Calculated properties

Crystal, System, Functional, Remark, Lower limit of log10 of the uptake rate on Ru(0001) over that on SiOCH (150 °C), Lower limit of log10 of the uptake rate on Ru(0001) over that on SiOCH (250 °C), Lower limit of log10 of the uptake rate on Ru(0001) over that on SiOCH (350 °C), Upper limit of log10 of the uptake rate on Ru(0001) over that on SiOCH (150 °C), Upper limit of log10 of the uptake rate on Ru(0001) over that on SiOCH (250 °C), Upper limit of log10 of the uptake rate on Ru(0001) over that on SiOCH (350 °C)
bare Ru(0001) against SiOCH (modelled by methylated amorphous SiO₂ with 2.8 Si-CH₃ and 1.4 OH per nm²), "initial uptake of tricarbonyl(1,3-cyclohexadiene)ruthenium after the inhibitor (dimethylamino)trimethylsilane (100 Pa; a full layer wherever it stays), p_precursor = 10 Pa", transition-state theory on r2SCAN+rVV10 (no better than guessing on published processes), "this method missed its lab check on sticking probabilities; first steps on ideal surfaces, not a film's selectivity; one patch of a glass that a learned potential made; the limits are for a further step that takes 1 s or no time; the slab may have a lower form; this approach missed its lab check on selectivity; uptake on Ru(0001) is rough; uptake on SiOCH may be too low", 18.1, 14.6, 12.1, 46.6, 37.8, 31.9